aluminum impurity diffusion along the Σ7 [-111](321) STGB of FCC rhodium / r2SCAN (remark: this method missed its lab check) / Al–V pair migration energy along [-111] (Rh sites): 0.98 eV / Al–V pair migration energy along [1-45] (Rh sites): 0.98 eV / activation energy for migration of the Al interstitial or interstitialcy along [-111]: 1.78 eV / activation energy for migration of the Al interstitial or interstitialcy along [1-45]: 2.13 eV